DFT results

amorphous In-Ga oxide (In:Ga = 1:2), O atom (neighbours Ga at 1.82 Å (which has 3 O), Ga at 1.90 Å (6 O), In at 2.16 Å (6 O); 3.12 Å from the defect) at an O vacancy (charge +1; the missing O was bonded to 2 In and 2 Ga; nearest metals Ga at 1.7 Å, In at 2.0 Å, In at 2.4 Å, Ga at 2.5 Å and Ga at 3.4 Å) | r²SCAN (remark: a learned potential made the glass; this form is never the stable one in HSE06) | site-projected s spin magnetisation (PAW sphere) 0.003 electrons | atomic p spin population (PAW sphere) 0.044 electrons
amorphous In-Zn oxide (In:Zn = 1:3), In atom (neighbours O at 2.07, 2.11, 2.12, 2.17 and 2.17 Å; nearest metal Zn at 2.95 Å; 3.2 Å from the defect) at interstitial H (charge 0; as H on metal; nearest metals Zn at 1.9 Å, Zn at 2.2 Å, Zn at 2.7 Å, Zn at 2.7 Å and Zn at 2.9 Å) | r²SCAN (remark: a learned potential made the glass; this form is never the stable one in HSE06) | site-projected s spin magnetisation (PAW sphere) -0.001 electrons | atomic p spin population (PAW sphere) -0.001 electrons | d contribution to the atomic spin moment inside the PAW sphere 0.000 electrons
amorphous In-Ga-Zn-O (In:Ga:Zn = 2:1:2), In atom (neighbours O at 2.07, 2.07, 2.09, 2.21 and 2.41 Å; nearest metal Zn at 2.89 Å; 4.46 Å from the defect) at an O vacancy (charge +1; the missing O was bonded to 1 In and 3 Zn; nearest metals Zn at 1.6 Å, Zn at 1.9 Å, In at 2.5 Å, Zn at 3.2 Å and Zn at 3.5 Å) | HSE06 on r2SCAN geometries (remark: a learned potential made the glass; this form is never the stable one in HSE06) | site-projected s spin magnetisation (PAW sphere) 0.002 electrons | atomic p spin population (PAW sphere) 0.001 electrons | d contribution to the atomic spin moment inside the PAW sphere 0.000 electrons
amorphous Ga-Zn-O with Ga:Zn = 1:1, Zn atom (neighbours O at 1.92, 1.93, 1.97 and 2.02 Å; nearest metal Ga at 2.93 Å; 4.9 Å from the defect) at an O vacancy holding one H (charge 0; as H on metal; the missing O was bonded to 2 Ga and 1 Zn; nearest metals Ga at 1.9 Å, Ga at 1.9 Å, Zn at 2.0 Å, Ga at 3.6 Å and Ga at 3.6 Å) | LAK on r2SCAN geometries (remark: a learned potential made the glass; it may ionize in a larger cell; this form is never the stable one in HSE06) | site-projected s spin magnetisation (PAW sphere) 0.003 electrons | atomic p spin population (PAW sphere) 0.003 electrons | d contribution to the atomic spin moment inside the PAW sphere 0.002 electrons
amorphous In-Ga-Zn-O (In:Ga:Zn = 1:1:4), In atom (neighbours O at 2.12, 2.15, 2.17, 2.20 and 2.25 Å; nearest metal Ga at 3.00 Å; 2.13 Å from the defect) at an O vacancy (charge +1; the missing O was bonded to 1 In, 1 Ga and 1 Zn; nearest metals Ga at 1.7 Å, In at 2.1 Å, Zn at 2.4 Å, In at 3.5 Å and In at 3.5 Å) | r²SCAN (remark: a learned potential made the glass; it may ionize in a larger cell; this form is never the stable one in HSE06) | site-projected s spin magnetisation (PAW sphere) 0.021 electrons | atomic p spin population (PAW sphere) 0.016 electrons | d contribution to the atomic spin moment inside the PAW sphere 0.005 electrons
amorphous In-Ga-Zn-O (In:Ga:Zn = 1:4:1), Zn atom (neighbours O at 1.89, 1.92 and 2.11 Å; nearest metal Ga at 3.00 Å; 2.21 Å from the defect) at an O vacancy holding one H (charge 0; as H on metal; the missing O was bonded to 2 Ga and 1 Zn; nearest metals Ga at 1.7 Å, Ga at 2.0 Å, Zn at 2.2 Å, Ga at 3.3 Å and Ga at 3.3 Å) | r²SCAN (remark: a learned potential made the glass; it may ionize in a larger cell; this form is never the stable one in HSE06) | site-projected s spin magnetisation (PAW sphere) 0.017 electrons | atomic p spin population (PAW sphere) 0.015 electrons | d contribution to the atomic spin moment inside the PAW sphere 0.013 electrons
amorphous In-Ga-O with In:Ga = 1:5, In atom (neighbours O at 2.14, 2.16, 2.18, 2.20 and 2.25 Å; nearest metal Ga at 2.96 Å; 2.13 Å from the defect) with the most spin in its sphere at an O vacancy (charge +1; the missing O was bonded to 1 In and 2 Ga; nearest metals Ga at 2.1 Å, In at 2.1 Å, Ga at 2.6 Å, Ga at 2.9 Å and Ga at 3.4 Å) | r²SCAN (remark: a learned potential made the glass; it may ionize in a larger cell; this form is never the stable one in HSE06) | site-projected s spin magnetisation (PAW sphere) 0.090 electrons | atomic p spin population (PAW sphere) 0.037 electrons | d contribution to the atomic spin moment inside the PAW sphere 0.004 electrons
amorphous InGaZnO4 (a-InGaZnO4), In atom (neighbours O at 2.09, 2.10, 2.11, 2.18 and 2.30 Å; nearest metal Ga at 2.99 Å; 5.13 Å from the defect) at an O vacancy (charge +1; the missing O was bonded to 1 In, 2 Ga and 1 Zn; nearest metals Ga at 2.0 Å, In at 2.4 Å, Ga at 2.5 Å, Ga at 2.8 Å and Zn at 2.9 Å) | LAK on r2SCAN geometries (remark: a learned potential made the glass; it may ionize in a larger cell; this form is never the stable one in HSE06) | site-projected s spin magnetisation (PAW sphere) 0.005 electrons | atomic p spin population (PAW sphere) 0.004 electrons | d contribution to the atomic spin moment inside the PAW sphere 0.002 electrons
amorphous In-Ga-Zn-O (In:Ga:Zn = 5:1:6), In atom (neighbours O at 2.08, 2.12, 2.13, 2.15 and 2.17 Å; nearest metal Zn at 3.02 Å; 4.37 Å from the defect) at an O vacancy holding one H (charge 0; as H on metal; the missing O was bonded to 2 In and 2 Zn; nearest metals In at 1.8 Å, In at 2.0 Å, In at 2.5 Å, Zn at 2.5 Å and Zn at 2.8 Å) | HSE06 on r2SCAN geometries (remark: a learned potential made the glass; it may ionize in a larger cell; this form is never the stable one in HSE06) | site-projected s spin magnetisation (PAW sphere) 0.002 electrons | atomic p spin population (PAW sphere) 0.002 electrons | d contribution to the atomic spin moment inside the PAW sphere 0.001 electrons
amorphous Ga2O3 (a-Ga2O3), Ga atom (neighbours O at 1.82, 1.83, 1.87 and 1.88 Å; nearest metal Ga at 2.90 Å; 4.58 Å from the defect) at an O vacancy holding one H (charge 0; as H on metal; the missing O was bonded to 4 Ga; nearest metals Ga at 1.6 Å, Ga at 2.0 Å, Ga at 2.2 Å, Ga at 2.2 Å and Ga at 3.3 Å) | r²SCAN (remark: a learned potential made the glass; it may ionize in a larger cell; this form is never the stable one in HSE06) | site-projected s spin magnetisation (PAW sphere) 0.005 electrons | atomic p spin population (PAW sphere) 0.005 electrons | d contribution to the atomic spin moment inside the PAW sphere 0.001 electrons
amorphous Ga-Zn oxide (Ga:Zn = 5:1), O atom (neighbours Ga at 1.86 Å (which has 4 O), Ga at 1.89 Å (3 O), Ga at 1.91 Å (5 O); 3.21 Å from the defect) at an O vacancy (charge +1; the missing O was bonded to 3 Ga; nearest metals Ga at 1.6 Å, Ga at 1.7 Å, Ga at 2.6 Å, Ga at 3.3 Å and Ga at 3.4 Å) | HSE06 on r2SCAN geometries (remark: a learned potential made the glass; the structure isn't a minimum in HSE06; this form is never the stable one in HSE06) | site-projected s spin magnetisation (PAW sphere) 0.002 electrons | atomic p spin population (PAW sphere) 0.043 electrons
amorphous In-Ga-Zn-O (In:Ga:Zn = 3:1:2), O atom (neighbours Zn at 1.95 Å (which has 4 O), Zn at 2.06 Å (4 O), In at 2.19 Å (5 O), In at 2.23 Å (6 O); 2.4 Å from the defect) at interstitial H (charge 0; as H on metal; nearest metals Zn at 1.8 Å, In at 2.3 Å, In at 2.8 Å, Zn at 3.0 Å and Ga at 3.1 Å) | LAK on r2SCAN geometries (remark: a learned potential made the glass; the structure isn't a minimum in HSE06; this form is never the stable one in HSE06) | site-projected s spin magnetisation (PAW sphere) 0.005 electrons | atomic p spin population (PAW sphere) 0.072 electrons
amorphous In-Ga-Zn-O (In:Ga:Zn = 4:1:1), In atom (neighbours O at 2.07, 2.17, 2.21 and 2.24 Å; nearest metal Zn at 2.91 Å; 2.64 Å from the defect) with the most spin in its sphere at an O vacancy (charge +1; the missing O was bonded to 3 In and 2 Zn; nearest metals In at 2.4 Å, Zn at 2.4 Å, In at 2.5 Å, Zn at 2.5 Å and In at 2.6 Å) | HSE06 on r2SCAN geometries (remark: a learned potential made the glass; it may ionize in a larger cell; this form is never the stable one in HSE06) | site-projected s spin magnetisation (PAW sphere) 0.139 electrons | atomic p spin population (PAW sphere) 0.062 electrons | d contribution to the atomic spin moment inside the PAW sphere 0.004 electrons
amorphous Ga-Zn-O with Ga:Zn = 1:2, O atom (neighbours Zn at 1.90 Å (which has 3 O), Zn at 1.97 Å (4 O), Ga at 2.07 Å (4 O), Zn at 2.11 Å (4 O); 2.58 Å from the defect) at an O vacancy (charge +1; the missing O was bonded to 1 Ga and 3 Zn; nearest metals Ga at 2.0 Å, Zn at 2.1 Å, Zn at 2.3 Å, Zn at 2.4 Å and Zn at 3.5 Å) | r²SCAN (remark: a learned potential made the glass; this form is never the stable one in HSE06) | site-projected s spin magnetisation (PAW sphere) 0.010 electrons | atomic p spin population (PAW sphere) 0.045 electrons
amorphous In-Ga-Zn oxide (In:Ga:Zn = 2:1:3), O atom (neighbours Ga at 1.91 Å (which has 3 O), Zn at 1.95 Å (4 O), Ga at 1.96 Å (5 O), Zn at 2.04 Å (4 O); 2.73 Å from the defect) at an O vacancy (charge +1; the missing O was bonded to 1 In, 1 Ga and 1 Zn; nearest metals Ga at 2.0 Å, Zn at 2.2 Å, In at 2.3 Å, In at 2.9 Å and Zn at 3.2 Å) | r²SCAN (remark: a learned potential made the glass; this form is never the stable one in HSE06) | site-projected s spin magnetisation (PAW sphere) 0.005 electrons | atomic p spin population (PAW sphere) 0.042 electrons
amorphous In-Ga-Zn-O (In:Ga:Zn = 1:3:6), O atom (neighbours Ga at 1.82 Å (which has 3 O), Ga at 1.85 Å (4 O), In at 2.28 Å (5 O); 3.26 Å from the defect) at an O vacancy (charge +1; the missing O was bonded to 1 Ga and 3 Zn; nearest metals Ga at 1.8 Å, Zn at 1.9 Å, Zn at 2.3 Å, Zn at 2.7 Å and Zn at 3.0 Å) | HSE06 on r2SCAN geometries (remark: a learned potential made the glass; this form is never the stable one in HSE06) | site-projected s spin magnetisation (PAW sphere) 0.003 electrons | atomic p spin population (PAW sphere) 0.040 electrons